crystal & case & method & remark & maximum total electron-impact ionization cross section [Å²] & electron kinetic energy at the ionisation cross-section peak (E_peak) [eV] \\
\hline
gaseous SbCl2I & name: dichloroiodoantimony & binary-encounter-Bethe (BEB) theory on Hartree-Fock orbitals with an ωB97M-V threshold & not checked against measurements & 15.2 & 61 \\
gaseous BF(NH2) & name: amidofluoroboron & binary-encounter-Bethe (BEB) theory on Hartree-Fock orbitals with an ωB97M-V threshold & not checked against measurements & 5.05 & 89 \\
gaseous MoCpBr2 & name: dibromo(cyclopentadienyl)molybdenum & binary-encounter-Bethe (BEB) theory on Hartree-Fock orbitals with an ωB97M-V threshold & not checked against measurements; Hartree-Fock's electronic state may differ from DFT's & 22.6 & 68 \\
gaseous SiCl3(OSiH3) & name: trichloro(siloxy)silane & binary-encounter-Bethe (BEB) theory on Hartree-Fock orbitals with an ωB97M-V threshold & not checked against measurements & 16.0 & 74 \\
gaseous GaBr3(py) & name: tribromo(pyridine)gallium & binary-encounter-Bethe (BEB) theory on Hartree-Fock orbitals with an ωB97M-V threshold & not checked against measurements & 25.4 & 70 \\
gaseous InF3(NHMe2) & name: (dimethylamine)trifluoroindium & binary-encounter-Bethe (BEB) theory on Hartree-Fock orbitals with an ωB97M-V threshold & not checked against measurements & 13.1 & 104 \\
gaseous ZrCl & name: zirconium monochloride & binary-encounter-Bethe (BEB) theory on Hartree-Fock orbitals with an ωB97M-V threshold & not checked against measurements; Hartree-Fock's electronic state may differ from DFT's; a ground state's spin is unsure & 9.43 & 56 \\
gaseous WCp(CO)(NO) & name: carbonyl(cyclopentadienyl)(nitrosyl)tungsten & binary-encounter-Bethe (BEB) theory on Hartree-Fock orbitals with an ωB97M-V threshold & not checked against measurements; its ionization threshold is unsure; Hartree-Fock's electronic state may differ from DFT's; a ground state's spin is unsure & 21.3 & 78 \\
gaseous Rh(MeCp)(C4H6) & name: (butadiene)(methylcyclopentadienyl)rhodium & binary-encounter-Bethe (BEB) theory on Hartree-Fock orbitals with an ωB97M-V threshold & not checked against measurements; Hartree-Fock's electronic state may differ from DFT's & 28.3 & 75 \\
gaseous ZrCl3(NEt2) & name: trichloro(diethylamido)zirconium & binary-encounter-Bethe (BEB) theory on Hartree-Fock orbitals with an ωB97M-V threshold & not checked against measurements; Hartree-Fock's electronic state may differ from DFT's & 24.7 & 76 \\
gaseous ZrCp2Cl & name: chlorobis(cyclopentadienyl)zirconium & binary-encounter-Bethe (BEB) theory on Hartree-Fock orbitals with an ωB97M-V threshold & not checked against measurements; Hartree-Fock's electronic state may differ from DFT's & 29.1 & 72 \\
gaseous ScF3 & name: scandium trifluoride & binary-encounter-Bethe (BEB) theory on Hartree-Fock orbitals with an ωB97M-V threshold & not checked against measurements; Hartree-Fock's electronic state may differ from DFT's & 5.76 & 120 \\
gaseous AsH2(NEt2) & name: (diethylamino)arsine & binary-encounter-Bethe (BEB) theory on Hartree-Fock orbitals with an ωB97M-V threshold & not checked against measurements & 17.5 & 72 \\
gaseous TaFCl3 & name: trichlorofluorotantalum & binary-encounter-Bethe (BEB) theory on Hartree-Fock orbitals with an ωB97M-V threshold & not checked against measurements; Hartree-Fock's electronic state may differ from DFT's & 13.4 & 78 \\
gaseous Ru(dmbd)(CO)2 & name: dicarbonyl(2,3-dimethylbutadiene)ruthenium & binary-encounter-Bethe (BEB) theory on Hartree-Fock orbitals with an ωB97M-V threshold & not checked against measurements; Hartree-Fock's electronic state may differ from DFT's & 24.6 & 80 \\
gaseous Ir(C5Me5)(CO) & name: carbonyl(pentamethylcyclopentadienyl)iridium & binary-encounter-Bethe (BEB) theory on Hartree-Fock orbitals with an ωB97M-V threshold & not checked against measurements; Hartree-Fock's electronic state may differ from DFT's; a ground state's spin is unsure & 31.6 & 76 \\